- otherwise H-covered 4H-SiC(11-20), reaction CH3* → CH2* + H* (decomposition of an adsorbed fragment; the group's H moves to a surface C atom that is bonded to its site) at two bonded surface atoms (Si-CH3 and bare C), 1.07 nm² cell: transition-state theory on ωB97M-V//r2SCAN+rVV10 with a CCSD(T) cluster correction (remark: r2SCAN+rVV10 missed its lab check on barriers) log10[k(1100 °C)/s⁻¹] 6.3, log10[k(1350 °C)/s⁻¹] 7.4, log10[k(1600 °C)/s⁻¹] 8.1
- Al/Sc-terminated Al3Sc(111) with adsorbed NO: rev-vdW-DF2 (remark: this method missed its lab check) ΔE_ads (negative for stable adsorption) -3.22 eV, formation energy relative to NH3(g), H2O(g) and H2(g) 0.99 eV
- first transition state in the aqueous cleavage of the Si-Ge bond of Si(OSiH3)3-GeH3 (a cluster model of SiGe under its native oxide) by F⁻, 3 further explicit waters, etchant at 1 mol/L, associative path; at this point: Si-F forms: B3LYP-D4/C-PCM Si(central)–Ge(leaving) bond length 2.369 Å, imaginary frequency magnitude 81 cm-1, r(Si–F, forming) 2.284 Å, angle θ between the incipient bond and the bond to the leaving group (LG) 77 degrees
- polar tetragonal (P4mm) BaTiO3(001) slab between the (001) faces of two short-circuited iridium electrodes, 16 cation planes thick, ending in TiO2 below and BaO above, fcc Ir strained to fit the film, abrupt single-domain model: LDA on r2SCAN+rVV10 geometries (remark: not checked against measurements; a band edge may be pinned at the Fermi level; carriers spilled into the film in r2SCAN+rVV10, so barriers and fields reflect a pinned band edge, not the interface; such voltages were far off in lab checks, mostly with the wrong sign) (φn^top − φn^bottom)/e at zero displacement field 0.24 V
- Heusler LaAg2In, DFT-r2SCAN optimised crystal structure: r2SCAN with spin–orbit coupling + Boltzmann transport with a constant relaxation time (remark: the same calculation in r2SCAN missed its lab check on Hall coefficients for a constant mean free path; the lattice has imaginary phonons at 295 K in one or more functionals) ordinary RH at 295 K (low-field limit, negative if electron-like) -0.031 ×10⁻¹⁰ m³/C
- gas-phase reaction Rh(MeCp)(chd) → Rh(MeCp) + chd, chd: 1,3-cyclohexadiene: ωB97M-V//PBE0-D3(BJ) (remark: not checked against measurements; unsure, as CCSD(T) disagrees) reaction enthalpy at 298 K 311.8 kJ/mol
- Al-doped rutile TiO2 with 2 Al replacing Ti and 1 O vacancy per 8 formula units, lowest-energy ordering sampled, (110) thin film, 50% of the misfit with MoO2 accommodated elastically, Cm structure, undistorted rutile axes labeled so that a ≤ b: LDA (remark: the same calculation in r2SCAN+rVV10 missed its lab check; the cell is polar, so this may be a frozen ferroelectric's response; r2SCAN+rVV10 missed a lab check of how strain shifts anatase's soft mode; undoped rutile TiO2 comes out much too soft) soft-mode frequency along the a axis 104 cm-1, soft-mode wavenumber along b 104 cm-1, wavenumber of the soft transverse optical phonon polarised along c 104 cm-1, soft-mode fraction of the ionic dielectric constant along a 0.23, ratio of the soft-mode dielectric strength to the ionic permittivity along b 0.23, soft-mode share of the c-axis lattice permittivity 0.13
- monoclinic gallium(III) oxide, O-site C, O site type: 3 × Ga at mean 1.87 Å, spin polarization 0 μB at q = +2 and 1 μB at q = +1, metastable minimum used for q = +2: HISS + one-dimensional multiphonon theory with HSE06 coupling (remark: one charge is never the lowest (negative U); a lower electronic state was found; other routes probably dominate; depends on where the coupling is taken; such values missed their lab check badly, and real capture can be far faster) electron capture cross-section σn at room temperature via direct multiphonon emission, defect charge q = +2 before capture 1.1e-18 cm²
- cubic boron nitride, B-site As, uncharged: r2SCAN + T-matrix (remark: not checked against measurements) resonant frequency of phonon–defect scattering 6.7 THz
- (110) facet of RuAl, Al/Ru-terminated, with adsorbed NH, surface cell area 1.01 nm²: RPBE//rev-vdW-DF2 (remark: not checked against measurements) average formation energy per adsorbate at a coverage of 12.8 nm⁻², relative to gas-phase NH3 and H2 0.47 eV
- gaseous GeH2(GeH3), name: (germyl)dihydridogermanium: B2GP-PLYP-D3(BJ)//ωB97X-D3(BJ) (remark: not checked against measurements) vertical ionization potential 8.12 eV, adiabatic IP 7.37 eV, vertical electron affinity 1.19 eV, EA (adiabatic) 1.99 eV, anion vertical electron detachment energy (VEDE) 2.68 eV
- Al-doped rutile TiO2 with 2 Al replacing Ti and 1 O vacancy per 16 formula units, lowest arrangement found, (101) film at 0% biaxial strain, space group Fmm2, the ideal rutile cell's axes: PBEsol on r2SCAN+rVV10 geometries (remark: not checked against measurements; functionals give different space groups; for one orientation of the dopants) average BEC of Al along a 3.92 e, mean Born charge of aluminum in the b direction 3.92 e, mean aluminum Born dynamical charge along c 3.47 e, average BEC of Ti along a 5.50 e, mean Born charge of titanium in the b direction 5.50 e, mean titanium Born dynamical charge along c 7.12 e